Calculated properties

Compound	System	Functional	Remark	Net Ir growth per cycle (100 °C) [atoms/nm²]
thermal-mode ALD Ir on Ir(211) (precursor: Ir(CH2CHCH2)3, co-reactant: NH3)	doses: 10 Pa for 2 s then 100 Pa for 10 s, with 5 s purges	a mean-field microkinetic model on optB88-vdW//rev-vdW-DF2 (worse than guessing on published processes)	this model missed its lab check; every site acts as a step edge in the model; the precursor already loosens a ligand as it lands; the model has no sink for the precursor's carbon, so any that stays limits growth; self-limited growth, with solid C favoured; not yet steady; growth that counts as self-limited may still rise with the dose	8.2